Q: What does r²SCAN give for a (100) slab of YSrSe₂F (P4/nmm, tetragonal) (8.1-Å-thick slab)?
A: The surface formation energy is 0.69 J/m².

Q: What does WC give for a (110) slab of Al₄Mn (I4/m, tetragonal) (8.8-Å-thick slab) (remark: doubtful: it includes the strain energy of another functional's geometry)?
A: The surface formation energy is 1.57 J/m².

Q: What does r²SCAN give for a (110) slab of W₃Nb₂Ta (P4/mmm, tetragonal) (6.8-Å-thick slab)?
A: The surface formation energy is 3.05 J/m².

Task: estimate the SevenNet-0 (machine-learned potential) result for a (10-10) slab of SnMnTl₂Cl₆ (R-3, rhombohedral) (8.6-Å-thick slab) (remark: not the ground state).
Answer: surface formation energy 0.06 J/m²

Task: estimate the r²SCAN result for a (110) slab of Ru₃Ca₂O₈ (C2/m, monoclinic) (14.9-Å-thick slab).
Answer: surface formation energy 1.10 J/m²

Task: estimate the GGA-PBEsol result for a (010) slab of Pd₅Fe (Cmmm, orthorhombic) (5.7-Å-thick slab).
Answer: surface formation energy 1.82 J/m²

Q: What does MACE-MPA-0 (machine-learned potential) give for a (001) slab of K2NiF4-type Ca₂SiO₄ (5.8-Å-thick slab)?
A: The surface formation energy is 0.76 J/m².

Task: estimate the PET-MAD-S 1.6 (machine-learned potential) result for the (110) surface of MgO2 (Pa-3) (3.4 Å film).
Answer: surface formation energy 1.56 J/m²

Task: estimate the GGA-PBEsol result for a (100) slab of Pb₄S₃Se (Pmmn, orthorhombic) (6.3-Å-thick slab).
Answer: surface formation energy 0.63 J/m²

Q: What does PET-MAD-S 1.6 (machine-learned potential) give for a (0001) slab of IrBa₃C₃N₃ (P6₃/m, hexagonal) (11.4-Å-thick slab)?
A: The surface formation energy is 0.48 J/m².

Task: estimate the MS1 result for the (100) surface of Mg2IrSi2 (P4/mbm) (15.5 Å film) (remark: doubtful: it includes the strain energy of another functional's geometry).
Answer: surface formation energy 1.73 J/m²

Q: What does HSE12s give for the (100) surface of RuNiSi (Pnma) (8.2 Å film) (remark: doubtful: it includes the strain energy of another functional's geometry)?
A: The surface formation energy is 2.77 J/m².

Task: estimate the GGA-PBEsol result for a (100) slab of NiMg₄O₅ (C2/m, monoclinic) (17.1-Å-thick slab).
Answer: surface formation energy 3.13 J/m²

Task: estimate the SOGGA result for a (110) slab of Ni₂CoFe₂Mn (P4/mmm, tetragonal) (3.4-Å-thick slab) (remark: doubtful: it includes the strain energy of another functional's geometry).
Answer: surface formation energy 2.75 J/m²

Task: estimate the r²SCAN result for the (11-20) surface of MgLaNi2Si2 (P-3m1) (8.2 Å film).
Answer: surface formation energy 1.38 J/m²

Q: What does r²SCAN give for the (100) surface of Au2PdSn (I-4m2) (4.1 Å film)?
A: The surface formation energy is 0.91 J/m².